Simulation summary

Crystal & System & Method & Remark & Transition-state energy relative to the separated reactants [eV] & Activation barrier from the adsorbed state [eV] & Change in transition-state energy on inhibition, inhibited minus uninhibited, most favourable site on each surface [eV] \\
\hline
amorphous SiO2 surface bearing 4.1 OH groups per nm² & reaction Ru(chd)(CO)3 → Ru(chd)(CO)2* + CO (Ru(chd)(CO)3 = tricarbonyl(1,3-cyclohexadiene)ruthenium) at a full inhibitor layer of (dimethylamino)trimethylsilane (bound by SiMe3(NMe2) + H* → SiC3H9* + C2H7N; 2.8 per nm²), 1.45 nm² cell & r²SCAN+rVV10 & not checked against measurements; from a constrained structure, not a true saddle; one patch of a glass that a learned potential made; the slab has a lower form & 1.63 & 2.18 & 0.76 \\